{"compound": "K6O7Si2", "space_group": "#14", "system": "C incorporated on the O sublattice (CO), site at 0 0 0, multiplicity 2, Wyckoff letter a", "method": "DD-RSH-CAM", "charge-state transition level (2−/1−) referenced to the VBM [eV]": 7.12, "charge-state transition level (2−/1−) under the CBM [eV]": 0.82}